## bare TiN(100), surface Ti atom (bonded to 5 N, and to I of the adsorbate; 0.1 Å below the adsorbate-free surface's top heavy atom) beside intact adsorbed HI, coverage 0.86 per nm²
r2SCAN+rVV10 results
remark: at best metastable, as a reacted form is lower
shortest bond length Ti-N: 2.01 Å
longest bond length Ti-N: 2.14 Å
bond length Ti-I (to the adsorbate): 3.25 Å

## isolated HCl molecule on free-standing 1L h-BN with an 16-atom pyrene-type pore whose 10 rim atoms are each bonded to one H, the two faces of the relaxed defect are inequivalent, one labelled upper
rev-vdW-DF2 on r2SCAN+rVV10 geometries results
remark: r2SCAN+rVV10 missed its lab check on the few such cases measured
adsorption energy (in its physisorption well on the upper side, negative if bound): -0.244 eV

## α-cristobalite SiO2(101) with 4.9 single silanols per nm², band of the Si-O stretch of OH bonded to Si (mixed with the motion of the slab's own bonds; 3 modes per cell) at the reacting site after the step O-HfCl3* + HCOOH → O-HfCl2(O2CH)* + HCl (earlier: HfCl4 binds at O-H and loses Cl as HCl), 1.6 nm² cell
PBEsol results
remark: such values missed their lab check in r2SCAN+rVV10; another conformer than in r2SCAN+rVV10; the product may have lower forms
harmonic wavenumber (intensity-weighted mean): 945 cm-1

## 4H-SiC, Ti atom occupying a Si lattice site adjacent to a Be atom occupying a Si lattice site, 4H polytype, charge -1, spin 1/2, on the hexagonal site of Si and the quasi-cubic site of Si, about C1 symmetry, nucleus: Ti with 4 C at 1.95 to 2.06 Å, part of the defect, 4.42 Å from the atom with the most spin
PBEsol on HSE06 geometries results
remark: not checked against measurements
quadrupole coupling eQVzz/h of ⁴⁷Ti: 22.3 MHz

## gaseous BMe2(CH2Ph), name: (benzyl)dimethylborane
G0W0@ωB97X-D3(BJ)//ωB97X-D3(BJ) results
binding energy of occupied level 7 (counted from the highest, with levels of like energy grouped): 13.4 eV
binding energy of occupied level 8 (counted from the highest, with levels of like energy grouped): 13.5 eV
binding energy of occupied level 9 (counted from the highest, with levels of like energy grouped): 14.2 eV
binding energy of occupied level 10 (counted from the highest, with levels of like energy grouped): 14.3 eV
binding energy of occupied level 11 (counted from the highest, with levels of like energy grouped): 14.6 eV
binding energy of occupied level 12 (counted from the highest, with levels of like energy grouped): 15.2 eV

## amorphous Ga-Zn oxide (Ga:Zn = 1:5), Ga atom (neighbours O at 1.83, 1.84, 1.85 and 1.90 Å; nearest metal Zn at 2.73 Å; 3.41 Å from the defect) at interstitial H (charge +1; as a hydroxyl; nearest metals Zn at 2.5 Å, Zn at 2.5 Å, Zn at 2.6 Å, Zn at 2.8 Å and Zn at 2.9 Å)
r2SCAN results
remark: not checked against measurements; a learned potential made the glass; includes a lasting rearrangement of the glass; without the cell's charged background, about 0.2 eV higher per unit of positive charge; with the core hole its sign may differ
initial-state Ga 1s binding-energy shift (relative to its element's mean in the defect-free film): 0.56 eV
initial-state Ga 1s binding-energy shift (relative to the same atom without the defect): 0.48 eV

## alpha-quartz GeO2, Be atom occupying a Ge lattice site, under the most favourable growth conditions for the dopant, Δμ_Be = -4.99 eV and Δμ_Ge = -3.08 eV relative to the elemental phases
r2SCAN with HSE06 band edges results
remark: not converged with the cell's size; an unsure finite-size correction; not checked against measurements
formation energy with Fermi level at valence band top (charge +4): 0.29 eV

## polar orthorhombic (Pca21) HfO2 with La on 6.25% of the cation sites and compensating vacancies on 1.56% of the O sites, (111) film at -2% biaxial strain, one quasi-random Hf30La2O63 cell, lowest unconstrained path found for polarization reversal in 32 formula units
PBEsol results
remark: not checked against measurements
switching barrier: 46.9 meV per formula unit

## AlN(0001), with three F for every four top Al atoms, after adsorbing 4.0 HF per nm², reaction HF(g) → HF(surface, split or whole), 1.00 nm² cell
RPBE//r2SCAN+rVV10 results
remark: not checked against measurements; a rebuilt layer, which a real surface needn't reach; the polar slab has an unscreened field
mean reaction energy (from zero up to this coverage): -1.69 eV
mean reaction energy (from 2.0 per nm² up to this coverage): -1.96 eV

## Ge, substitutional Pd atom, N↑ − N↓ equivalent to 1 μB at q = +1 and 0 μB at q = 0
HSE06 results
remark: the spin is unsure
mass-weighted displacement ΔQ between the charge states (+1/0): 3.09 amu^½ Å
largest displacement of an atom between the charge states (+1/0): 0.12 Å

## α-MoTe2, Co atom occupying a Mo lattice site
r2SCAN+rVV10 with HSE06 band edges results
remark: a further charge may be stable; this method missed its lab check
highest stable charge: 1 e

## freestanding (100)-oriented HfO2 thin film 6 cation layers thick, cut from the ferroelectric orthorhombic Pca2_1 phase, 2 Sm_Hf (2nd cation layer) + 1 V_O per 1×2 cell, cell area 51 Å², clean slab, polar axis ∥ [001]
r2SCAN+rVV10 results
remark: not checked against measurements; the k-mesh can miss a band edge; 4f levels left out
ionisation energy (face near the dopants): 7.01 eV
ionisation energy (far face): 7.67 eV
electron affinity (face near the dopants): 3.26 eV
electron affinity (far face): 3.93 eV
calculated band gap (counting any surface states): 3.7 eV